| Compound | Case | Functional | Remark | ¹⁷⁷Hf principal hyperfine coupling constant (smallest in magnitude) [MHz] | Principal component of A(¹⁷⁷Hf) with the second-largest magnitude [MHz] | Largest-magnitude principal value of the ¹⁷⁷Hf hyperfine tensor [MHz] |
|---|---|---|---|---|---|---|
| ferroelectric orthorhombic HfO2 | oxygen vacancy complexed with a titanium substitutional on hafnium, charge -1, spin 1/2, on the O site with 4 Hf at a mean 2.18 Å, about C1 symmetry, nucleus: Hf with 7 O at 2.03 to 2.25 Å, 3.91 Å from the atom with the most spin | HSE06 hybrid DFT | hardly checked against measurements for such a metal; the electron may be partly the host's own; the isotropic part lacks core polarization | 4.78 | 4.89 | 5.88 |